Simulation summary

(100) Ru2LaGeSi surface [#107], slab thickness = 8.5 Å
functional: PET-MAD-S 1.6 (machine-learned potential)
surface energy: 1.9 J/m²

(110) B1 strontium sulfide surface, slab thickness = 4.2 Å
functional: MACE-MPA-0 (machine-learned potential)
surface energy: 0.7 J/m²

(0001) Cr3N2 surface [#167], slab thickness = 4.7 Å
functional: LDA
remark: doubtful: it includes the strain energy of another functional's geometry
surface energy: 2.4 J/m²

Sc3GaO [Cmcm], (110) surface, 12.7 Å film
functional: HSE06
remark: doubtful: it includes the strain energy of another functional's geometry
surface energy: 1.4 J/m²

(10-11) Cu7Au6 surface [#166], slab thickness = 12.6 Å
functional: EAM (force field)
surface energy: 1.4 J/m²

PtAu3 [I4/mmm], (100) surface, 6.2 Å film
functional: LDA
remark: doubtful: it includes the strain energy of another functional's geometry
surface energy: 1.9 J/m²

CrIr3 [Pm-3m], (311) surface, 4.6 Å film
functional: PET-OMat-S (machine-learned potential)
surface energy: 2.8 J/m²

(001) NbTi2 surface [#139], slab thickness = 17.5 Å
functional: HSE06
remark: doubtful: it includes the strain energy of another functional's geometry
surface energy: 1.6 J/m²

(11-20) NiCo4Fe surface [#156], slab thickness = 6.1 Å
functional: HSE06
remark: doubtful: it includes the strain energy of another functional's geometry
surface energy: 1.3 J/m²

(010) NiCoAs surface [#62], slab thickness = 7.0 Å
functional: LDA
remark: doubtful: it includes the strain energy of another functional's geometry
surface energy: 2.1 J/m²

(110) AgKCsSb surface [#40], slab thickness = 12.8 Å
functional: PBEsol
surface energy: 0.5 J/m²

(111) L12 PdCo3 surface, slab thickness = 4.1 Å
functional: MACE-MPA-0 (machine-learned potential)
surface energy: 1.8 J/m²